Calculated properties

Calculations on electrons in BaMg2Si2 (I4/mmm) with r²SCAN+SOC (remark: The undoped crystal's own electrons and holes change the coefficient by 10 μV/K or more up to 10²¹ per cm³ at 300 K, up to 10²¹ at 600 K and up to 10²¹ at 900 K, and the second set's often at heavier doping and lower temperature too. Those values, of which some even have their sign reversed, hang on the overlap, and on giving electrons and holes the same relaxation time. r2SCAN can close a real gap. HSE06 gives these bands no gap) yield a thermopower at 600 K for a doping level of 1e+18 cm⁻³ of -1 μV K⁻¹, a thermopower at 600 K for a doping level of 1e+19 cm⁻³ of -1 μV K⁻¹, a thermopower at 600 K for a doping level of 1e+20 cm⁻³ of -5 μV K⁻¹ and a thermopower at 600 K for a doping level of 1e+21 cm⁻³ of -45 μV K⁻¹.
Calculations on (NH4)2S2O8 (P21/c) with r²SCAN+rVV10 yield a high-frequency edge of the phonon DOS of 3464 cm⁻¹, a highest zone-center longitudinal optical phonon frequency of 3464 cm⁻¹, a mean phonon frequency of 1023 cm⁻¹, a Debye temp. (from avg. phonon frequency) of 1963 K, a largest gap in the phonon spectrum of 1545 cm⁻¹ and a zero-point vibrational energy (ZPVE) of 190.3 meV per atom.
With r²SCAN, we obtain for MgZnSe2 (Cm) a refractive index for light polarized at θ = 5° from z and φ = 0° from x of 2.262, a refractive index for light polarized at θ = 85° from z and φ = 180° from x of 2.280 and a n_b of 2.295.
With r²SCAN, we obtain for ordered Mg0.25Zn0.75F2 (Cm) an enthalpy of formation of -2.83 eV atom⁻¹.
Calculations on holes in HgIn4P4S (R3m) with HSE06+SOC yield a thermopower at 300 K for a doping level of 1e+18 cm⁻³ of 445 μV K⁻¹, a thermopower at 300 K for a doping level of 1e+19 cm⁻³ of 259 μV K⁻¹, a thermopower at 300 K for a doping level of 1e+20 cm⁻³ of 116 μV K⁻¹ and a thermopower at 300 K for a doping level of 1e+21 cm⁻³ of 44 μV K⁻¹.
With r²SCAN, we obtain for La2SiO5 (P21/c) a NN Si–O separation of 1.63 Å and a NN La–O separation of 2.28 Å.
With HSE06+SOC, we obtain for holes in K5AuAs2 (P63/mmc) a thermopower at 900 K for a doping level of 1e+18 cm⁻³ of -67 μV K⁻¹, a thermopower at 900 K for a doping level of 1e+19 cm⁻³ of 579 μV K⁻¹, a thermopower at 900 K for a doping level of 1e+20 cm⁻³ of 404 μV K⁻¹ and a thermopower at 900 K for a doping level of 1e+21 cm⁻³ of 201 μV K⁻¹.
With r²SCAN, we obtain for YIrAl (Pnma) an Y root mean square displacement (1D RMSD) at 298 K of 0.081 Å, an Ir root mean square displacement (1D RMSD) at 298 K of 0.079 Å and an Al root mean square displacement (1D RMSD) at 298 K of 0.084 Å.